First-principles data

Q: What does r2SCAN ΔSCF on r2SCAN+rVV10 geometries give for a C atom (in C5H13O2Si; bonded to 2 H, C and Si) of the adsorbed product of the step Si-H* + Si(nPr)(OMe)3 → Si-Si(nPr)(OMe)2* + MeOH on Si(100)-(2×1) with two H atoms per dimer, one at each end (areal coverage of 0.85 per square nanometer) (remark: not checked against measurements; the product may have lower forms)?
A: The core-level C 1s binding-energy shift (relative to C bonded to 2 H, C and Si in gaseous Si(nPr)(OMe)3) is -0.94 eV, the initial-state part of the C 1s shift (relative to C bonded to 2 H, C and Si in gaseous Si(nPr)(OMe)3) is 0.49 eV and the final-state (screening) part of the C 1s shift (relative to C bonded to 2 H, C and Si in gaseous Si(nPr)(OMe)3) is -1.43 eV.

Q: What does r2SCAN+rVV10 give for a substrate-free ultrathin HfO2 film (polar orthorhombic Pmn21 parent phase, (010) orientation, 8 cation layers) (Miller indices referred to a 3.4 × 5.1 × 3.8 Å cell, clean surface) (remark: not checked against measurements; it may have no barrier to the lower form; only metastable)?
A: The surface energy γ (mean of both faces) is 1.28 J/m², the E_rel (reference: bulk monoclinic P21/c) is 366.7 meV per cation, the energy relative to the most stable structure found for this film is 8 meV per cation and the absolute vacuum-level difference between the two surfaces is 0.01 eV.

Task: estimate the r2SCAN+rVV10//rev-vdW-DF2 result for Ru(C6H6)(tmm) adsorbed on Ru(0001) precovered with 12.6 O per nm² (1.59 nm² cell, tmm: trimethylenemethane) (remark: the same calculation in rev-vdW-DF2 missed its lab check on clean surfaces; includes a transfer of charge that depends on the cell, and is probably overstated).
Answer: E_ads (negative if bound) -1.24 eV

Q: What does r2SCAN give for an O atom (bonded to 1 In and 3 Zn at 1.94 to 2.17 Å) in amorphous In-Ga-Zn oxide (In:Ga:Zn = 1:3:2) (defect-free, quenched sample 1) (remark: such values missed their lab check; a learned potential made the glass)?
A: The C_Q(¹⁷O) is 1.46 MHz and the asymmetry parameter of the nuclear quadrupole interaction is 0.36.

Task: estimate the r2SCAN result for an O atom (bonded to 2 In, 1 Ga and 1 Zn; 2.74 Å from the defect) at an O vacancy holding one H (charge +1; as H on metal; the missing O was bonded to 1 In and 3 Zn; nearest metals Zn at 1.9 Å, In at 1.9 Å, Zn at 2.0 Å, Zn at 3.1 Å and Zn at 3.2 Å) in amorphous InGaZnO4 of low density (4.75 g/cm³) (remark: not checked against measurements; a learned potential made the glass; without the cell's charged background, about 0.2 eV higher per unit of positive charge; with the core hole its sign may differ).
Answer: O 1s XPS binding energy shift (initial-state approximation) referenced to the mean of all O sites in the defect-free film 0.12 eV and initial-state ΔBE(O 1s) vs. the same atom without the defect -0.22 eV

Q: What does r2SCAN+rVV10 give for wz-AlN:Be,Si with 12.5% Be and 12.5% Si as percentages of all cation sites (unstressed, disorder represented by a single Al36Be6Si6N48 quasirandom cell) (remark: this method missed its lab check)?
A: The high-frequency dielectric constant perpendicular to the c axis is 4.27 and the ε∞ (E ∥ c) is 4.48.

Task: estimate the PBEsol on r2SCAN+rVV10 geometries result for a shorted ferroelectric capacitor with P4mm KNbO3(001) meeting the terminal Ru plane of RuAl(001) at both interfaces (17-cation-layer film, NbO2 termination, CsCl-structured RuAl strained to the film lattice, abrupt monodomain model) (remark: the same calculation in HSE06 missed its lab check; the electrode is strained by up to 5.8%; sensitive to the k-mesh; carriers spilled into the film in r2SCAN+rVV10, so barriers and fields reflect a pinned band edge, not the interface).
Answer: n-type Schottky barrier with polarisation pointing away from the interface 0.33 eV, n-type SBH (polarization into the interface) -0.42 eV, p-type Schottky barrier with polarisation pointing away from the interface 1.21 eV and hole Schottky barrier height with polarization pointing toward the interface 1.96 eV

Task: estimate the ωB97M-V//ωB97X-D3(BJ) result for the gas-phase dissociation Cu(OAc)2⁻ (rearranged) → Cu(OAc) + OAc⁻ (remark: not checked against measurements; the double hybrid and the other functionals disagree).
Answer: dissociation energy at 0 K 2.85 eV

Task: estimate the rev-vdW-DF2 result for the reaction SiBr3* → SiBr2* + Br* on Mo(321) (remark: this method missed its lab check; a reactant or product has no intact minimum; further bonds break past the saddle).
Answer: Ea from the adsorbed reactant 0.06 eV

Q: What does LAK on r2SCAN geometries give for an In atom (neighbours O at 2.09, 2.09, 2.12, 2.20 and 2.47 Å; nearest metal Ga at 3.07 Å; 2.7 Å from the defect) at an O vacancy (charge +1; the missing O was bonded to 3 In and 1 Ga; nearest metals In at 1.6 Å, Ga at 2.0 Å, In at 2.5 Å, In at 2.7 Å and Zn at 3.3 Å) in amorphous oxide with a metal composition of In:Ga:Zn = 3:2:1 (remark: a learned potential made the glass; it may ionize in a larger cell; this form is never the stable one in HSE06)?
A: The local s spin magnetization inside the PAW sphere is 0.007 electrons, the atomic p spin population (PAW sphere) is 0.000 electrons and the net spin of d character in the atom's projector augmented-wave sphere is 0.000 electrons.

Q: What does HSE06 give for ferroelectric orthorhombic (Pca2_1) HfO2 with 6.25% uncompensated oxygen vacancies (per O site) (unstressed Hf32O60 supercell, single-domain, long axis labelled 1, positive 3 along the polarization relative to the fluorite parent phase) (remark: not checked against measurements)?
A: The piezoelectric strain constant d33 is -3.6 pm/V, the piezoelectric strain constant d31 is -2.6 pm/V, the piezoelectric strain constant d32 is -1.4 pm/V, the piezoelectric strain constant d15 is -2.1 pm/V, the piezoelectric strain constant d24 is 6.2 pm/V and the d33,f piezo coefficient of a clamped thin film (c-axis direction) is -4.80 pm/V.

Task: estimate the LAK + Landauer transport result for the NiAl(110)/F/NiAl(110) sandwich (CsCl-type NiAl, 12.1 F atoms per nm²) (bottom-to-top order, close-packed directions parallel) (remark: the same calculation in r2SCAN missed its lab check on sharp joins of pure metals; an idealized interface; a lower structure may exist).
Answer: resistance-area product 3.26 fΩ m², R̄ 77.0 % and conductance per area from the Landauer formula 0.2360 ×10¹⁵ S/m²

Q: What does HSE06 ΔSCF on r2SCAN+rVV10 geometries give for a C atom (in C2H6AlO3; bonded to 3 H and Al) of the adsorbed product of the step O-AlMe2* + O3 → O-AlMe(OOOMe)* (earlier: AlMe3 monomer binds at O-H and loses Me as CH4) on hydroxylated α-Al2O3(0001), with 15.3 bridging OH per nm² (coverage 0.73 per nm²) (remark: its lab check passed, but had no case like this; the product may have lower forms)?
A: The C 1s BE (vs. E_vac of the adsorbate-free surface, one-point calibration to experiment) is 287.20 eV.

Q: What does LAK on r2SCAN geometries give for InP (F-43m) with 6.25% of the P atoms replaced by Te (1.2×10²¹ cm⁻³) (neutral dopants in a periodic supercell, lattice constants fixed at the undoped r2SCAN+rVV10 values, without SOC) (remark: not checked against measurements)?
A: The electron–dopant coupling strength (RMS matrix element × cell volume, Δk = 1.07 Å⁻¹, 0.81 eV from the CB edge) is 16 eV Å³.

Task: estimate the RPBE result for interstitial N in NbSi2 [P6222] (remark: not checked against measurements).
Answer: defect formation energy relative to the lowest-energy N site at the Nb-rich limit where a native defect becomes spontaneous 0.00 eV, defect formation energy relative to the lowest-energy N site at the Si-rich limit where a native defect becomes spontaneous 0.78 eV and formation energy above that of the most favorable N site, for chemical potentials at the middle of their allowed range 0.00 eV

Q: What does RPBE//r2SCAN+rVV10 give for Cl-adsorbed RuAl(110) (θ = 1.0 Cl/nm², initially adsorbate-free surface) (surface unit cell of 1.00 nm²) (remark: r2SCAN+rVV10 missed its lab check on level shifts; r2SCAN+rVV10's magnetism here may be an artefact)?
A: The electron work function is 4.66 eV and the work function shift with respect to the unmodified surface is 0.07 eV.

Q: What does ωB97M-V without VV10//ωB97X-D3(BJ) give for gaseous BCl(OH)2 (name: chlorodihydroxyborane) (remark: not checked against measurements)?
A: The mean static electronic polarizability volume α′ is 5.54 Å³.

Task: estimate the optB88-vdW//rev-vdW-DF2 result for the reaction IrCp(CO)2* → Ir(cyclo[CCHCHCHCH])(CO)2* + H* on Ir(211) (remark: this method puts whole depositions too far uphill; a pose with a barely broken bond is lower).
Answer: ΔE of reaction with adsorbates at infinite separation -0.65 eV

Task: estimate the PBEsol + Boltzmann transport with a constant mean free path result for Sc2Au2Sn [P4/mbm, tetragonal] (DFT-r2SCAN optimised crystal structure) (remark: the same calculation in r2SCAN missed its lab check; so anisotropic that a polycrystal's value can lie far from the mean).
Answer: ordinary Hall coefficient R0 at 295 K in a weak field parallel to a (negative for electron-like carriers) -1.24 ×10⁻¹⁰ m³/C, 295 K low-field ordinary Hall coefficient (B along c, electrons negative, holes positive) 5.72 ×10⁻¹⁰ m³/C and directionally averaged low-field Hall coefficient R0 at T = 295 K 1.08 ×10⁻¹⁰ m³/C

Task: estimate the LAK on r2SCAN geometries result for an In atom (bonded to 6 O; 2.58 Å from the defect) at interstitial H (charge -1; as a hydroxyl; nearest metals Zn at 2.4 Å, Zn at 2.5 Å, In at 2.6 Å, In at 2.6 Å and In at 2.8 Å) in a-In-Zn-O (cation ratio In:Zn = 1:2) (remark: such values missed their lab check, which had only other elements; a learned potential made the glass; it may ionize in a larger cell; metals trap two of the electrons, and in HSE06 such forms are almost never as stable as charge +1; includes a lasting rearrangement of the glass).
Answer: indium-115 quadrupolar coupling C_Q -129 MHz

Task: estimate the harmonic transition-state theory on RPBE//rev-vdW-DF2 result for the reaction AlH(CH3)Br(a) → Al(CH3)Br(a) + H(a) on Al-terminated γ-TiAl(110).
Answer: lg(k_fwd/s⁻¹) at 200 °C 12.5, lg(k_fwd/s⁻¹) at 300 °C 12.7, lg(k_fwd/s⁻¹) at 400 °C 12.8, log10 of the reverse rate constant in s⁻¹ at 300 °C, per site at unit coverages 8.7 and common logarithm of the reaction probability per molecule striking the surface from the gas at 300 °C 0.0

Q: What does r2SCAN+rVV10 give for the band of the skeletal bend at Mo bonded to three N and O (mixed with the skeletal bend at C bonded to three C and N; Mo-N stretch of N bonded to C and Mo; the higher in wavenumber of 2 such; one mode per cell) at the reacting site after the step O-H* + Mo(NtBu)2(NMe2)2 → O-Mo(NtBu)2(NMe2)* + HNMe2 on α-cristobalite SiO2(101) with 4.9 single silanols per nm² (1.6 nm² cell) (remark: such values missed their lab check in r2SCAN+rVV10; the product may have lower forms)?
A: The vibrational frequency in the harmonic approximation is 642 1/cm and the ν̃_harm with H replaced by ²H is 601 1/cm.

Task: estimate the rev-vdW-DF2 result for the reaction TiCpCl3* → TiCl3* + (Cp)* on Si-terminated TiSi(210) (axes b < c < a) (remark: DFT didn't follow the whole path).
Answer: length of the breaking Ti-C bond in the transition state 2.28 Å, magnitude of the TS imaginary frequency with the slab atoms held fixed 102 1/cm, Q_ads^TS (Bader, net) -0.78 e and zero-point energy correction to the forward activation energy -0.07 eV

Task: estimate the HSE06 on r2SCAN+rVV10 geometries result for ferroelectric orthorhombic (Pca2_1) Hf0.75Zr0.25O2 with 1.56% uncompensated oxygen vacancies (per O site) (no applied stress, one quasirandom Hf24Zr8O63 supercell, lowest-energy route found for polarity inversion of 32 f.u., path unconstrained) (remark: not checked against measurements; a path that begins at a vacancy wasn't tried).
Answer: ferroelectric switching barrier 69.0 meV per formula unit

Q: What does r2SCAN ΔSCF on HSE06 geometries give for an Al atom (bonded to 3 N at 1.92 to 1.93 Å; 0.0 Å from the defect's centre; 0.7 Å into the Al0.25Ga0.75N from the interface at the metal face (0001) of Al0.25Ga0.75N) at an Al dangling bond (backed by three N) (charge 0; spin moment 1 μB; 0.7 Å into the Al0.25Ga0.75N from the interface at the metal face (0001) of Al0.25Ga0.75N) in a stack of Si3N4/Al0.25Ga0.75N stack with interfaces on the polar Al0.25Ga0.75N faces (remark: atoms' shifts narrowly missed their lab check; one small model of the interface; the mean of any spin-split line; the frozen core made Al's shifts 12% off in test molecules)?
A: The Al 2p CLS vs. the same atom with the defect absent is 0.10 eV.

Q: What does r2SCAN + T-matrix and Boltzmann transport give for titanium replacing carbon in 3C-SiC (charge state +2, off-site Ti (interstitial–vacancy-like), free-carrier scattering neglected, defect concentration 1×10²⁰ cm⁻³) (remark: this method missed its lab check on dopants that give free carriers; the defect's scattering is probably a little low; may not be converged in the phonon mesh)?
A: The LTC at room temperature with the defect modelled solely by changes in interatomic force constants is 212 W/(m K).

Task: estimate the HSE06 on r2SCAN geometries result for an O atom (of a hydroxyl; neighbours In at 2.19 Å (which has 6 O), In at 2.21 Å (6 O), In at 2.44 Å (6 O); H at 0.966 Å; 0.97 Å from the defect) at interstitial H (charge +1; as a hydroxyl; nearest metals Zn at 2.3 Å, In at 2.6 Å, In at 2.7 Å, In at 2.7 Å and Zn at 3.0 Å) in amorphous oxide with a metal composition of In:Ga:Zn = 5:1:3 (remark: such values missed their lab check; a learned potential made the glass).
Answer: C_Q(¹⁷O) -7.05 MHz and asymmetry parameter of the nuclear quadrupole interaction 0.58

Q: What does rev-vdW-DF2 give for the reaction cyclo[CH(SiH)CHCHCHCH]* → cyclo[CH(Si)CHCHCHCH]* + H* on Si-terminated MnP-type RhSi(011) (axes b < a < c) (remark: not checked against measurements)?
A: The ΔE of reaction with adsorbates at infinite separation is 0.32 eV.

Q: What does r2SCAN+rVV10 give for Al(NMe2)3 adsorbed on β-Si3N4(0001) with 6.0 NH2 and 6.0 NH per nm² (adsorbed as the whole molecule, 0.67 per square nanometre)?
A: The net Bader charge of the adsorbate is -0.01 e and the ΔE_vac on adsorption is 0.93 eV.

Task: estimate the HSE06 on r2SCAN geometries result for β-Ga2O3 (C2/m) with Mo on 8.33% of the Ga sites (3.2×10²¹ cm⁻³) (periodic array of neutral dopants, site beside 6 O, at the undoped r2SCAN lattice, no spin-orbit coupling) (remark: not checked against measurements).
Answer: doping-induced valence band edge shift (aligned at the host cores) -0.073 eV, VBM spectral weight 96 %, Mo character at the top of the valence band 0.3 %, difference in valence band edge energy between spin channels (minority minus majority) 0.057 eV, doping-induced conduction band edge shift (aligned at the host cores) 0.246 eV and CBM spectral weight 93 %

Q: What does transition-state theory on r2SCAN+rVV10 give for TaCl5 adsorbed on a full inhibitor layer of butanethiol (bound by BuSH → C4H9* + S* + ½ H2; 2.7 per nm²) on clean (110) facet of W (10 Pa gas pressure, 1.48 nm² cell) (remark: not checked against measurements; it binds more strongly between the inhibitors; rates may be too high at low temperature; with estimated vibrations)?
A: The log10 of the equilibrium fractional coverage of the molecular (non-dissociated) precursor state at 400 °C, ignoring its reactions is -7.4.

Task: estimate the PBE0-D3(BJ)//ωB97X-D3(BJ) result for the gas-phase dissociative ionization e⁻ + HfCl(NMe2) → HfCl + NMe2⁺ + 2 e⁻ (remark: not checked against measurements; the spin-orbit correction may lower a closed shell slightly too much; a ground state's spin is unsure; the ion is taken intact, though it has a lower isomer).
Answer: 0 K thermochemical threshold energy 12.69 eV